Calculated properties

Compound; Space group; System; Functional; Remark; Result
amorphous indium zinc oxide with an atomic In:Zn ratio of 1:5; -; "O atom (bonded to 1 In and 3 Zn; 3.86 Å from the defect) at an O vacancy holding one H (charge +1; as H on metal; the missing O was bonded to 2 In and 2 Zn; nearest metals Zn at 2.0 Å, In at 2.2 Å, Zn at 2.3 Å, In at 2.4 Å and In at 2.8 Å)"; r2SCAN meta-GGA; "not checked against measurements; a learned potential made the glass; without the cell's charged background, about 0.2 eV higher per unit of positive charge; with the core hole its sign may differ"; "initial-state O 1s binding-energy shift (relative to its element's mean in the defect-free film) 0.19 eV; initial-state O 1s binding-energy shift (relative to the same atom without the defect) 0.11 eV"
H-terminated Si(111) with 7.8 H per nm² replaced by Cl; -; one impact of a neutral 25 eV Ar atom, 0° incidence, line of flight 1.72 Å from Cl located 2.1 Å above the top and 1.72 Å from Si located at the top, surface temperature 0 K, depths relative to the host's highest atom, below positive; r2SCAN molecular dynamics; one trajectory, not a mean; "gain in potential energy (at 1.2 fs) -0.02 eV; gain in potential energy (at 7.1 fs) 0.04 eV; gain in potential energy (at 13 fs) 0.61 eV; gain in potential energy (at 19.1 fs) 2.86 eV; gain in potential energy (at 24.3 fs) 5.52 eV; gain in potential energy (at 25.7 fs) 5.93 eV"
wurtzite AlN; P63mc; Ti on Al's site next to interstitial H, net spin 0 μB at charge +2 and 1 μB at charge +1, in a metastable form at charge +2; HISS + one-dimensional multiphonon theory with HSE06 coupling; "one charge is never the lowest (negative U); the pair isn't bound at some charges; such values missed their lab check badly, and real capture can be far faster"; direct multiphonon capture cross-section at 300 K (hole capture at charge +1) 1e-23 cm²
SiGe etching by aqueous OH⁻ plus N(CH₃)₄⁺ (cluster Si(GeH₃)₃-GeH₃, Si-Ge bond broken); -; 3 extra explicit H2O, [preassociated etchant] = 1 M, associative mechanism; ωB97M-V/C-PCM//B3LYP-D4; "this method missed its lab check; ωB97M-V's barriers for Ge and SiGe are far above those from measured etch rates"; "Gibbs energy barrier at 25 °C (largest rise from the reactants or any minimum reached first) 45.1 kJ/mol; log10 of the Eyring rate per bond in s⁻¹ (25 °C, 1 mol/L of preassociated etchant) 4.9"
amorphous In-Ga-Zn oxide (In:Ga:Zn = 3:1:2); -; O atom (neighbours Zn at 1.97 Å (which has 4 O), Zn at 1.99 Å (4 O), In at 2.14 Å (6 O), In at 2.21 Å (5 O)), defect-free, quenched sample 5, 1 eV broadening, energy scale calibrated to ZnO's measured peak; LAK with a full core hole on r2SCAN geometries; "such values missed their lab check; a learned potential made the glass"; "onset of the O K-edge absorption (where the cross-section reaches 0.25 Mb) 532.15 eV; centroid of the O K-edge absorption (over 528 to 548 eV) 538.19 eV; peak energy of the O K-edge absorption (1st of 2 peaks) 533.9 eV; peak energy of the O K-edge absorption (2nd of 2 peaks) 537.0 eV"
clean monoclinic HfO₂(-111); -; ordered monolayer of the carboxylic acid C7H5F9O2 (R-COOH → RCOO* + H*, R = 1H,1H,2H,2H-perfluorohexyl, H* on a surface anion), grafting density 3.44 molecules/nm², 3 per simulation cell; rev-vdW-DF2; "this kind of calculation missed its lab check; such changes were mostly too negative"; change in work function on coating (the step in the vacuum level, with no band bending) -0.76 eV
homogeneous gas reaction in which TaF₅ and SiCl(CH₃)₃ swap ligands to yield TaClF₄ and SiF(CH₃)₃; -; -; r2SCAN-D4//ωB97X-D3(BJ); not checked against measurements; reaction enthalpy at 298 K -9.7 kJ/mol
fluorinated (111)-oriented slab of bixbyite Y₂O₃ with 3.1 × 10¹⁴ fluorine atoms per cm²; -; reaction Y* + F* + H2(g) → YH* + HF(g) at a top Y atom (originally bonded to 3 O and 3 F), lateral cell area of 1.94 nm²; rev-vdW-DF2//r2SCAN+rVV10; not checked against measurements; reaction energy of the ligand's uptake 2.38 eV